DFT results

[HSE] monoclinic zirconium dioxide, Cl_O-Ta_Zr pair, charge +1, spin 1/2, on the O site with 3 Zr at a mean 2.09 Å, about C1 symmetry, nucleus: Cl with 1 Ta at 2.37 Å, 2 Zr at 2.45 to 2.61 Å and 3 O at 2.63 to 2.71 Å, part of the defect, 2.37 Å from the atom with the most spin (remark: the isotropic part lacks core polarization; in a test radical the isotropic part was over 25% off the all-electron value): principal ³⁵Cl hyperfine value (smallest in size) = -3.10 MHz, principal ³⁵Cl hyperfine value (middle in size) = -6.09 MHz, principal ³⁵Cl hyperfine value (largest in size) = -8.80 MHz
[HSE] 4H-silicon carbide, Cl_C-P_Si pair, 4H polytype, charge -1, spin 1/2, on the hexagonal site of C and the quasi-cubic site of Si, about C1 symmetry, nucleus: Cl with 2 Si at 2.11 to 2.41 Å, part of the defect, 2.41 Å from the atom with the most spin (remark: the isotropic part lacks core polarization; in a test radical the isotropic part was over 25% off the all-electron value): principal ³⁵Cl hyperfine value (smallest in size) = 25.4 MHz, principal ³⁵Cl hyperfine value (middle in size) = 25.6 MHz, principal ³⁵Cl hyperfine value (largest in size) = 34.8 MHz